Formula, Symmetry, Functional, Remark, Result
Pb/GaSb (001), -, r2SCAN, -, interfacial energy 0.421 J/m2
cubic Ag (110) on top of tetragonal CuGaSe2 (110), -, r2SCAN+rVV10, this method failed a lab check: work of separation, work of interfacial separation 0.954 J/m2
P63/mmc SrIn2P2(10-10) on R-3m RbYS2(10-14), -, r2SCAN+rVV10, -, work of interfacial separation 0.458 J/m2; closest atomic contact across the interface 2.64 Å; interface dipole potential step ΔV 1.17 eV
"junction between AlAsP (68.75% P) and GaAsP (68.75% P), coherently strained to (001)-oriented GaAs0.9375Sb0.0625", -, HSE06+SOC, -, conduction band lineup (GaAs0.3125P0.6875 measured from AlAs0.3125P0.6875) 0.357 eV; valence band lineup (AlAs0.3125P0.6875 measured from GaAs0.3125P0.6875) -0.613 eV; calculated band gap E_g of AlAs0.3125P0.6875 1.83 eV; calculated band gap E_g of GaAs0.3125P0.6875 1.57 eV
Pnma TiSi(110) on Pnma YAlO3(100), -, r2SCAN+rVV10 with HSE06 band edges, this method failed a lab check: a barrier's change between two metals on one substrate, n-type Schottky barrier height 3.10 eV; p-type Schottky barrier height 4.25 eV
monolayer ZrNCl on NbSe2, -, r2SCAN+rVV10, -, work per unit area to rigidly separate the interface 0.235 J/m2; interlayer distance 3.37 Å; contact work function 5.78 eV; sheet-induced vacuum level shift -0.138 eV
cubic Au (111) on top of cubic SrO (100), -, r2SCAN+rVV10, -, closest atomic contact across the interface 2.73 Å; interface dipole potential step ΔV 2.06 eV
"tetragonal Na4OI2 (001)/cubic Si (110) heterointerface, fit 3", -, r2SCAN+rVV10 with HSE06 band edges, -, valence band lineup (Na4OI2 measured from Si) -0.675 eV; conduction band lineup (Na4OI2 measured from Si) 1.93 eV
Fm-3m Pt(111) on P63/mmc La(0001), -, r2SCAN+rVV10, -, work of interfacial separation 4.66 J/m2; closest atomic contact across the interface 2.62 Å; CPD 2.40 eV
Ba3Sb2O8, R-3m, HSE06, -, calculated smallest valence-to-conduction band separation at the same k-point 4.67 eV
MnFe2Sn3, Cmmm, r2SCAN, -, bulk elastic modulus 67 GPa
rhombohedral Ni3Se2 (10-11) on top of orthorhombic CdP2 (100), -, r2SCAN+rVV10, -, closest atomic contact across the interface 2.21 Å; interface dipole potential step ΔV 0.426 eV